Calculated properties

orthorhombic SrAu₂SiSe₄ (I222)
functional: hybrid DFT (HSE06)
volume: 27 A^3/atom

monoclinic Ca₂Rh₂Fe₂AsP₃ (C2)
functional: DFT-PBEsol
calculated band gap: 0.0 eV

LaY2In3Se6 (C2/m)
functional: DFT-PBEsol
Debye temperature from elastic wave velocities: 220.6 K
directionally averaged hole effective mass (harmonic mean): 0.223 m0

orthorhombic Ru₃CoNi₂Al₆ (Amm2), silver atom occupying a ruthenium lattice site (next to 8 Al, 2 Co, 1 Ni and 3 Ru), 1-in-6 replacement
functional: WC
remark: doubtful: it includes the strain energy of another functional's geometry
substitution energy: 1.2 eV

tetragonal Tl₂MnCl₂Br₄ (I4/mmm), neutral interstitial chlorine, 36-atom supercell
functional: hybrid DFT (HSE06)
maximum site-projected spin moment: 3.595 μB

(110)-oriented cubic MgScIrNi surface (F-43m), 8.8 Å thick film
functional: hybrid DFT (HSE06)
density of states N(E) averaged over approximately EF ± 0.2 eV: 0.331 states/eV per atom

triclinic Na₂Te₂AsPO₁₀ (P1)
functional: DFT-PBEsol
E_f: -1.7 eV atom⁻¹

Ag8Cu (R-3), (0001) surface, 6.9 Å film
functional: DFT (r2SCAN)
remark: doubtful
density of states N(E) averaged over approximately EF ± 0.2 eV: 0.259 states/eV per atom

(110)-oriented orthorhombic Ni₂AgCu₅ surface (Pmm2), 10.4 Å thick film
functional: DFT (r2SCAN)
WF: 4.8 eV

(110)-oriented orthorhombic Sc₃CuO surface (Cmcm), 9.4 Å thick film
functional: DFT-PBEsol
surface energy per unit area: 1.5 J m-2

SrAgIn (P-62m)
functional: HISS
calculated band gap: 0.0 eV

(100)-oriented tetragonal Sr₄PbS₅ surface (I4/mmm), 6.3 Å thick film
functional: r2SCAN+rVV10
EA: 3.5 eV